Within PET-OMAD-S (machine-learned potential), monoclinic ordered Hf₀.₂₅Zr₀.₂₅Ti₀.₅Si (Pm, No. 6) (+1.5% strain applied along the [001] axis) is found to have an energy relative to the unstrained structure of 1.814 meV atom⁻¹ and a uniaxial stress (+ tensile, − compressive) of 2.347 GPa.

high tridymite (O₂Si) (+1.2% strain applied along the [112̄0] axis) was studied in PET-OMAD-S (machine-learned potential), where its energy relative to the unstrained structure equals 1.095 meV atom⁻¹ and its uniaxial stress (+ tensile, − compressive) equals 1.707 GPa.